DD-PBE0 on HSE06 geometries run on c-BN, Mn-on-B substitution, charge +1, spin 1/2, about D2d symmetry, nucleus: B with 4 N at 1.56 Å, 5.12 Å from the atom with the most spin, mean of 4 alike finished: isotropic component of the boron-11 hyperfine interaction = 0.44 MHz, dipolar hyperfine coupling T of ¹¹B (A∥ = a_iso + 2T) = 0.17 MHz, boron-11 quadrupole coupling constant (QCC) = -0.09 MHz, N↑ − N↓ in the atom's Voronoi cell = 0.000 electrons